Calculated properties

Q: What does r2SCAN give for monoclinic AgAuGeO2 (No. 15)?
A: The mean distance from Ge to its 2 nearest neighbours is 1.912 Å.

Q: What does r2SCAN give for Y2SiGe (Amm2) (1 + 1 superlattice)?
A: The mean distance from Ge to its 2 nearest neighbours is 2.583 Å.